{"formula": "Sn₃Te₄", "sg": "Pm3̄m", "xc": "HSE06 hybrid DFT", "volume per atom [Å³ per atom]": 32.7}
{"formula": "CuIn₂PSe₂", "sg": "I4̄m2", "xc": "r²SCAN with independent particles and HSE06's gap, where absorption reaches 1 per μm", "photon energy at which the absorption coefficient reaches 1 μm⁻¹ [eV]": 0.99}
{"formula": "Pr3Pt8Ga3", "sg": "C2/m", "xc": "r2SCAN meta-GGA", "remark": "4f moments left out", "net magnetization [Bohr magnetons per atom]": 0.00}
{"formula": "GdRu₃B₂", "sg": "P6/mmm", "case": "(112̄1) face", "xc": "r2SCAN meta-GGA", "E_surf [J m-2]": 2.21}
{"formula": "Ag2ZnSnTe4", "sg": "I-4", "xc": "r²SCAN+rVV10", "volume per atom [Å³ per atom]": 31.6}
{"formula": "SnSe₃", "sg": "P2₁/m", "xc": "optB86b-vdW", "D_calc [g/cm^3]": 5.36, "energy above the lowest-energy combination of other phases [meV atom⁻¹]": 85, "electronic density of states at the Fermi level N(E_F) [per eV per atom]": 0.09}
{"formula": "InMoO₃", "sg": "P1̄", "xc": "r²SCAN+U", "enthalpy of formation [eV/atom]": -1.76}
{"formula": "gamma-sodium tetrafluoroberyllate", "sg": "Pnma", "xc": "HSE06 hybrid DFT", "calculated band gap [eV]": 9.23}
{"formula": "CaV₃O₈", "sg": "P2₁/m", "xc": "r²SCAN+U", "Debye velocity v_D [km/s]": 3.98, "maximum speed of sound in any direction [km/s]": 7.90, "speed of the slowest acoustic mode in its slowest direction [km/s]": 2.63, "acoustic impedance Z (polycrystal) [MRayl]": 22.7, "minimum lattice thermal conductivity at 300 K (Cahill model) [W m⁻¹ K⁻¹]": 1.18}
{"formula": "Cu₃SiS₄", "sg": "I4̄2m", "xc": "r2SCAN meta-GGA", "electrical resistivity due to phonon scattering at 300 K in the direction of highest conductivity (r²SCAN plus any spin-orbit coupling correction) [micro-ohm cm]": 58.01}
{"formula": "Er₅Ge₃C", "sg": "P6₃/mcm", "case": "(101̄1) face", "xc": "r2SCAN meta-GGA", "work function φ [eV]": 2.91}
{"formula": "Nb₂Co", "sg": "I4/mcm", "xc": "r2SCAN meta-GGA", "volume per atom [Å³ per atom]": 15.4}
{"formula": "TaCuGe", "sg": "Pnma", "xc": "r2SCAN meta-GGA", "volume per atom [Å³ per atom]": 14.6}
{"formula": "Ca₃Mo₂O₇", "sg": "Cc", "xc": "r²SCAN+U+rVV10", "bulk modulus B [GPa]": 159}
{"formula": "In₂TeSe₄", "sg": "I4/m", "xc": "r²SCAN's bands fitted to HSE06's (with spin-orbit coupling)", "HSE06 band gap of the underlying bands, including spin–orbit coupling [eV]": 2.05}
{"formula": "ScPtIn", "sg": "P6̄2m", "xc": "r2SCAN meta-GGA", "net magnetization [Bohr magnetons per atom]": 0.00}